Calculated properties

Formula; Symmetry; Case; Theory; Remark; Result
interstitial O near the interface of SiO2 on 4H-SiC(11-20); -; 1.7 Å into the 4H-SiC from interface 2, bonded to 3 Si at charge +2, bonded to 1 C + 1 Si at charge -2; HSE06; "one site in one model; includes a wider rearrangement of the stack; the defect moves or rebonds away from this site; not converged with the cell's size; this method missed its lab check; includes rebonding"; mass-weighted displacement ΔQ between the charge states (+2/0) 10.8 amu^½ Å
ordered Hf0.5Zr0.5O2; Pc, No. 7; (Y_{Zr} + V_{O}) complex, O site, 1 Hf + 2 Zr neighbours at a mean 2.11 Å, net moment 1 μB at charge +2 and 0 μB at charge +1; HSE06; -; "mass-weighted displacement ΔQ between the charge states (+2/+1) 3.18 amu^½ Å; largest displacement of an atom between the charge states (+2/+1) 0.21 Å"
o-HfO2; Pca21, No. 29; O_{i}, total magnetic moment 0 μB for q = +2 and 1 μB for q = +1, metastable configuration at q = +1; DD-r2SCAN; one charge is never the lowest (negative U); "mass-weighted displacement ΔQ between the charge states (+2/+1) 3.88 amu^½ Å; largest displacement of an atom between the charge states (+2/+1) 0.35 Å"
4H-SiC; -; (Ga_{Si} + V_{Si}) complex, both defect sites at hexagonal (h) Si positions, net magnetization 1 μB in charge state 0 and 2 μB in charge state -1, with charge state -1 in a metastable structure; HISS; "the same atoms are lower as another defect; may be a broken-symmetry spin state; the spin is unsure; the pair isn't bound at some charges"; "mass-weighted displacement ΔQ between the charge states (0/-1) 0.98 amu^½ Å; largest displacement of an atom between the charge states (0/-1) 0.17 Å"
α-Al2O3; -; Re_{Al}, spin-polarized, total moment 2 μB at charge state 0 and 1 μB at charge state -1; HSE06; -; "mass-weighted displacement ΔQ between the charge states (0/-1) 1.31 amu^½ Å; largest displacement of an atom between the charge states (0/-1) 0.10 Å"
diamond cubic Si; -; (Bi_{Si} + Se_{Si}) complex, spin-polarized, total moment 0 μB at charge state +1 and 1 μB at charge state 0; HISS; it has rearranged away from the named sites; "mass-weighted displacement ΔQ between the charge states (+1/0) 0.83 amu^½ Å; largest displacement of an atom between the charge states (+1/0) 0.07 Å"
cubic Y2O3; -; Bi_{Y}, Y site in a shell of 6 O, mean radius 2.28 Å, charge states 0 and -1 with net moments of 0 μB and 1 μB respectively; HISS; one charge is never the lowest (negative U); "mass-weighted displacement ΔQ between the charge states (0/-1) 4.79 amu^½ Å; largest displacement of an atom between the charge states (0/-1) 0.30 Å"
baddeleyite (ZrO2); -; As_{O}, O site in a shell of 3 Zr, mean radius 2.09 Å, charge states +3 and +2 with net moments of 0 μB and 1 μB respectively, the +3 state being metastable; HISS; "it has rearranged away from the named sites; one charge is never the lowest (negative U)"; "mass-weighted displacement ΔQ between the charge states (+3/+2) 4.96 amu^½ Å; largest displacement of an atom between the charge states (+3/+2) 0.54 Å"
rutile GeO2; -; Cd_{Ge}, spin-polarized, total moment 2 μB at charge state 0 and 1 μB at charge state -1; r2SCAN; -; "mass-weighted displacement ΔQ between the charge states (0/-1) 0.82 amu^½ Å; largest displacement of an atom between the charge states (0/-1) 0.06 Å"
diamond (C); -; (Al_{C} + V_{C}) complex, spin-polarized, total moment 2 μB at charge state -1 and 1 μB at charge state -2; HSE06; -; "mass-weighted displacement ΔQ between the charge states (-1/-2) 0.24 amu^½ Å; largest displacement of an atom between the charge states (-1/-2) 0.02 Å"
wurtzite GaN; -; (Li_{Ga} + Mg_{Ga}) complex, total magnetic moment 1 μB for q = 0 and 2 μB for q = -1, metastable configuration at q = 0; HSE06; may be a broken-symmetry spin state; "mass-weighted displacement ΔQ between the charge states (0/-1) 1.78 amu^½ Å; largest displacement of an atom between the charge states (0/-1) 0.19 Å"
w-AlN; -; Mo_{Al}, spin-polarized, total moment 1 μB at charge state +2 and 2 μB at charge state +1; HSE06; -; "mass-weighted displacement ΔQ between the charge states (+2/+1) 1.13 amu^½ Å; largest displacement of an atom between the charge states (+2/+1) 0.09 Å"
h-BN; P63/mmc; interstitial H, net spin 0 μB at charge +1 and 1 μB at charge 0; DD-r2SCAN; one charge is never the lowest (negative U); "mass-weighted displacement ΔQ between the charge states (+1/0) 2.14 amu^½ Å; largest displacement of an atom between the charge states (+1/0) 0.58 Å"
β-Si3N4; P63/m, No. 176; (C_{Si} + V_{N}) complex, N site in a shell of 3 Si, mean radius 1.73 Å, charge states +3 and +2 with net moments of 0 μB and 1 μB respectively; r2SCAN; one charge is never the lowest (negative U); "mass-weighted displacement ΔQ between the charge states (+3/+2) 4.13 amu^½ Å; largest displacement of an atom between the charge states (+3/+2) 0.53 Å"
quartz (SiO2); P3221, No. 154; (C_{O} + K_{i}) complex, total magnetic moment 1 μB for q = +2 and 2 μB for q = +1, metastable configuration at q = +1; DD-r2SCAN; it has rearranged away from the named sites; "mass-weighted displacement ΔQ between the charge states (+2/+1) 9.11 amu^½ Å; largest displacement of an atom between the charge states (+2/+1) 0.79 Å"
HfSiO4; I41/amd, No. 141; Sb_{Hf}, spin-polarized, total moment 1 μB at charge state 0 and 0 μB at charge state -1; r2SCAN; one charge is never the lowest (negative U); "mass-weighted displacement ΔQ between the charge states (0/-1) 1.67 amu^½ Å; largest displacement of an atom between the charge states (0/-1) 0.10 Å"
bixbyite In2O3; -; Se_{O}, spin-polarized, total moment 0 μB at charge state +4 and 1 μB at charge state +3; HSE06; "it has rearranged away from the named sites; one charge is never the lowest (negative U)"; "mass-weighted displacement ΔQ between the charge states (+4/+3) 5.35 amu^½ Å; largest displacement of an atom between the charge states (+4/+3) 0.39 Å"
rutile TiO2; P42/mnm; Cu on Ti's site, net spin 5 μB at charge +2 and 4 μB at charge +1, in a metastable form at charge +1; HISS; "the same atoms are lower as another defect; depends on the cell's size"; "mass-weighted displacement ΔQ between the charge states (+2/+1) 2.94 amu^½ Å; largest displacement of an atom between the charge states (+2/+1) 0.22 Å"
interstitial C near the interface of HfO2/SiO2 on Si(001) (model 2); -; 0.1 Å into the amorphous SiO2 from interface 3, the second interface of SiO2 with HfO2, bonded to 2 O + 1 Si at charge +2, bonded to 1 Hf + 1 O + 1 Si at charge -1; HSE06; "one site in one model; includes a wider rearrangement of the stack; not converged with the cell's size; this method missed its lab check; includes rebonding"; mass-weighted displacement ΔQ between the charge states (+2/0) 23.2 amu^½ Å
MgO; Fm-3m; N on O's site, net spin 0 μB at charge +3 and 1 μB at charge +2; HSE06; "it has rearranged away from the named sites; one charge is never the lowest (negative U)"; "mass-weighted displacement ΔQ between the charge states (+3/+2) 5.11 amu^½ Å; largest displacement of an atom between the charge states (+3/+2) 0.85 Å"
zinc-blende ZnS; -; N_{S}, spin-polarized, total moment 0 μB at charge state +1 and 1 μB at charge state 0; DD-r2SCAN; it has rearranged away from the named sites; "mass-weighted displacement ΔQ between the charge states (+1/0) 10.37 amu^½ Å; largest displacement of an atom between the charge states (+1/0) 1.00 Å"
O interstitial near the amorphous HfO2/monolayer WS2 interface; -; 0.1 Å into the monolayer WS2 from interface 1, bonded to 1 S at charge 0, bonded to 1 H + 1 Hf at charge -2; HSE06+D3(BJ); "one site in one model; a metastable level; its depth differs with its charge; this method missed its lab check; includes rebonding"; mass-weighted displacement ΔQ between the charge states (0/-1) 11.8 amu^½ Å
B4 ZnO; -; (F_{O} + V_{Zn}) complex, spin-polarized, total moment 1 μB at charge state 0 and 0 μB at charge state -1; r2SCAN; -; "mass-weighted displacement ΔQ between the charge states (0/-1) 0.80 amu^½ Å; largest displacement of an atom between the charge states (0/-1) 0.06 Å"
interstitial O near the interface of amorphous HfO2 on amorphous In2O3; -; 1.4 Å into the amorphous In2O3 from interface 1, bonded to 2 In + 1 O at charge +2, bonded to 4 In at charge -2; HSE06; "one site in one model; the glass itself may hold the carrier; not converged with the cell's size; this method missed its lab check; includes rebonding"; mass-weighted displacement ΔQ between the charge states (0/-2) 21.8 amu^½ Å